DFT results

| crystal | symmetry | case | method | remark | result |
|---|---|---|---|---|---|
| KZnF₃ | Pm3̄m, No. 221 | cell parameters taken from KCdF₃ | DFT-PBE | doubtful | hole eff. mass (directional harmonic avg.) 1.710 m0 |
| CdSnO2 | P4mm | on the lattice of MgSnO2 | PBE+D3(BJ) | - | hole eff. mass (directional harmonic avg.) 1.064 m0 |
| BaCa₂Ti₃O₉ | Cmmm, No. 65 | - | DFT-PBEsol | - | hole eff. mass (directional harmonic avg.) 1.121 m0 |
| ScZnInO₄ | R3m, No. 160 | - | DFT-PBEsol | - | hole eff. mass (directional harmonic avg.) 1.922 m0; arithmetic mean of the Voigt and Reuss shear moduli 53.21 GPa; Hill-averaged Young's modulus 143.3 GPa; C11 248.6 GPa; C12 155.7 GPa |
| ordered SrHf₀.₅Ti₀.₅O₃ | Pmm2, No. 25 | (001)-plane biaxial strain: +3% | SCAN | - | hole eff. mass (directional harmonic avg.) 1.467 m0 |
| ordered Mo₀.₅W₀.₅Te₂ | P6̄m2, No. 187 | - | DFT (LDA) | doubtful | hole eff. mass (directional harmonic avg.) 0.546 m0 |
| ordered Cd₀.₇₅Zn₀.₂₅Se₀.₅Te₀.₅ | Cm, No. 8 | - | DFT-PBE | - | hole eff. mass (directional harmonic avg.) 0.129 m0 |
| Rb₆BiAs | P4/mmm, No. 123 | at 6 GPa | DFT-PBEsol | doubtful | hole eff. mass (directional harmonic avg.) 0.762 m0 |